DFT results

DFT-r2SCAN predicts that an In atom (with a share of the trapped electrons; neighbours O at 2.12, 2.23, 2.29 and 2.51 Å; H at 2.33 Å; nearest metal In at 2.98 Å; 2.1 Å from the defect) at an O vacancy holding one H (charge -1; as H on metal; the missing O was bonded to 2 In and 1 Zn; nearest metals Zn at 1.8 Å, In at 2.1 Å, In at 2.3 Å, In at 3.3 Å and In at 3.4 Å) in amorphous 2:1:3 indium-gallium-zinc oxide (remark: not checked against measurements; a learned potential made the glass; metals trap two of the electrons, and in HSE06 such forms are almost never as stable as charge +1; includes a lasting rearrangement of the glass; without the cell's charged background, about 0.2 eV higher per unit of positive charge; with the core hole its sign may differ) has an In 1s XPS binding energy shift (initial-state approximation) referenced to the mean of all In sites in the defect-free film of 0.54 eV and a ΔEB(In 1s, initial state) with respect to the same site in the defect-free cell of 0.69 eV.
optB88-vdW//rev-vdW-DF2 predicts that loss of one H atom from adsorbed CH3CHCH3 to the surface, forming CH3CCH3* and H*, on Si-terminated WSi2(112) in the tetragonal phase (remark: not checked against measurements) has a reaction energy with each species adsorbed separately of 0.57 eV.
PBEsol + Boltzmann transport with a constant mean free path gives Pt2CdZn [P4/mmm] (r2SCAN structure) (remark: not checked against measurements) an orbital magnetoresistance with the field perpendicular to the current (three-axis average, field × mean free path = 100 T nm) of 0.64 %, an orbital magnetoresistance with the field perpendicular to the current (three-axis average, field × mean free path = 1000 T nm) of 22 %, a relative resistivity change from orbital motion in a longitudinal magnetic field, averaged over three axes at Bℓ = 100 T nm of 0.15 % and a relative resistivity change from orbital motion in a longitudinal magnetic field, averaged over three axes at Bℓ = 1000 T nm of 2.2 %.
DFT-HSE06 gives a near-interface Ga dangling bond with three As back-bonds at HfO2/GaAs(110) (1.0 Å into the GaAs from interface 2, the lower (110) face of GaAs against HfO2, total charge 0, reaction: Ga• + H2 → Ga-H + H) (remark: one path at one site in one model; the released atom ends up bonded, not free; not checked against measurements) a forward barrier height of 0.60 eV, a reverse activation energy of 0.66 eV and an energy difference between final and initial states, E_f − Ei of -0.07 eV.